DFT results

orthorhombic La6Mg5Ag [Cmmm] by r²SCAN -> real permittivity ε′ at 633 nm -8.6, imaginary part of the dielectric function at 633 nm 16
orthorhombic ScCo2GeC [Cmcm] by r²SCAN -> real permittivity ε′ at 633 nm 1.9, imaginary part of the dielectric function at 633 nm 18
tetragonal Nb4NiSi [P4/mcc] by r²SCAN -> real permittivity ε′ at 633 nm 1.2, imaginary part of the dielectric function at 633 nm 29
hexagonal TiRhSi [P-62m] by r²SCAN -> real permittivity ε′ at 633 nm 4.0, imaginary part of the dielectric function at 633 nm 24
tetragonal V5GeSi2 [I4/mcm] by r²SCAN -> real permittivity ε′ at 633 nm 0.75, imaginary part of the dielectric function at 633 nm 21
Ba2BiAs2 [Immm] by r²SCAN+rVV10 -> real permittivity ε′ at 633 nm 2.5, imaginary part of the dielectric function at 633 nm 11
monoclinic Y6P5S [C2/m] by r²SCAN -> real permittivity ε′ at 633 nm 10, imaginary part of the dielectric function at 633 nm 7.1
orthorhombic Cu9Ag [Pmmm] by r²SCAN -> real permittivity ε′ at 633 nm -11, imaginary part of the dielectric function at 633 nm 8.0